Computed values

[LDA on PBEsol geometries] tetragonal Al3Zr (I4/mmm), randomly distributed Al vacancies, Al3Zr-type structure, defects on 4% of Al positions, 2.9 per 100 lattice sites overall: Fermi-level DOS per atom = 0.32 states/(eV atom)
[transition-state theory on optB88-vdW//r²SCAN+rVV10] bare Cu(111) surface, tetrakis(dimethylamido)hafnium adsorbed on a full inhibitor layer of ethanethiol (bound by EtSH → C2H5S* + ½ H2; 6.1 per nm²), less one molecule per cell,, in-plane cell area 1.48 nm² (remark: not checked against measurements; with estimated vibrations): Arrhenius activation energy Ea,des for desorption of the intact molecule, T = 250 °C = 0.84 eV, base-10 logarithm of the rate constant for desorption of the intact molecule in s⁻¹ at 150 °C = 9.0, base-10 logarithm of the rate constant for desorption of the intact molecule in s⁻¹ at 250 °C = 11.0, base-10 logarithm of the rate constant for desorption of the intact molecule in s⁻¹ at 350 °C = 12.3
[B3LYP-D4/C-PCM] the second transition state in the aqueous cleavage of the Si-N bond of Si(NHSiH3)3-NH2 (a cluster model of silicon nitride) by HF2⁻ with NH4⁺, 3 further explicit waters, etchant at 1 mol/L, its parts already together, associative path; at this point: Si-N breaks: length of the Si–N bond to the leaving group = 2.794 angstrom, magnitude of the unstable-mode frequency = 91 1/cm
[r²SCAN+rVV10//rev-vdW-DF2] the reaction AlH* → Al* + H* on Co(0001) (remark: this method puts whole depositions too far uphill): energy change of the surface reaction, each species adsorbed on its own = 0.06 eV
[RPBE + dilute-defect thermodynamics] orthorhombic Al3Ni5 (Cmmm), antisite aluminum on the nickel sublattice, Wyckoff multiplicity 4, site symmetry ..2/m, a < b (remark: not checked against measurements): effective defect formation energy E_f,eff from the local Arrhenius slope of concentration at 300 °C, stoichiometric compound = 1.20 eV, Arrhenius formation energy at 300 °C in Al-rich material (0.2 at.% excess Al) = 0.79 eV, Arrhenius formation energy at 300 °C in Ni-rich material (0.2 at.% excess Ni) = 1.62 eV
[r²SCAN with HSE06 band edges] triclinic ordered Hf0.5Zr0.5O2 (P-1), carbon substituting for oxygen, ordered alloy, Wyckoff position 2i with 1 Hf, 2 Zr and 1 O neighbors at an average distance of 2.20 Å, most favorable growth conditions for this defect, Δμ_C = 0 eV, Δμ_O = -4.62 eV (remark: an unsure finite-size correction; not checked against measurements): formation energy at the VBM for charge state +6 = -10.63 eV, formation energy at the VBM for charge state +5 = -7.99 eV, formation energy at the VBM for charge state +4 = -6.52 eV
[hybrid DFT (HSE06)] N_O in amorphous In-Ga oxide (In:Ga = 1:5), O site, originally CN = 3 with r(O–Ga) = 1.85, 1.86 Å and r(O–In) = 2.18 Å (remark: a learned potential made the glass; not checked against measurements, and a related check on crystals missed; a single hole may be bound too weakly; one site in one model): (0/+) donor level below the conduction band = 0.65 eV, (−/0) acceptor level below the conduction band = 0.60 eV, (0/+) donor level above the valence band = 2.15 eV, (−/0) acceptor level above the valence band = 2.20 eV
[HISS] HfO2 (Pca21), Ti on Hf's site, net spin 0 μB at charge 0 and 1 μB at charge -1 (remark: this method missed its lab check): (−/0) acceptor level above the valence band = 3.90 eV, (−/0) acceptor level below the conduction band = 3.06 eV